First-principles data

GaN, H atom occupying a N lattice site (H_N)
functional: HSE06 hybrid DFT
nearest-neighbour H–Ga distance, charge state +2: 2.05 angstrom
H displacement from the ideal lattice site, charge state +2: 0.08 angstrom
nearest-neighbour H–Ga distance, charge state 0: 1.64 angstrom
H displacement from the ideal lattice site, charge state 0: 1.19 angstrom